Calculations on SrSc<sub>2</sub>Te<sub>4</sub> (P2/m) with HSE06 yield a mean distance from Sc to its 6 nearest neighbours of 2.940 Å.
Calculations on La4Sc2O9 (Cm) with HSE06 yield a mean distance from Sc to its 6 nearest neighbours of 2.344 Å and a mean distance from La to its 6 nearest neighbours of 2.480 Å.
Calculations on Sc5InN6 (P2/m) with HSE06 yield a mean distance from Sc to its 6 nearest neighbours of 2.249 Å.
Calculations on ScWN3 (P21/m) with PBEsol yield a mean distance from Sc to its 6 nearest neighbours of 2.217 Å.
With r2SCAN, we obtain for LuSc<sub>2</sub>S<sub>4</sub> (C2/m) a mean distance from Sc to its 6 nearest neighbours of 2.599 Å and a mean distance from Lu to its 6 nearest neighbours of 2.656 Å.
Calculations on LuScS<sub>2</sub>O<sub>6</sub>ClF (Pm) with r2SCAN yield a mean distance from Sc to its 6 nearest neighbours of 2.235 Å and a mean distance from Lu to its 6 nearest neighbours of 2.224 Å.
Calculations on La<sub>2</sub>ScIn<sub>3</sub>Te<sub>6</sub> (Cm) with r2SCAN yield a mean distance from Sc to its 6 nearest neighbours of 2.992 Å and a mean distance from La to its 6 nearest neighbours of 3.229 Å.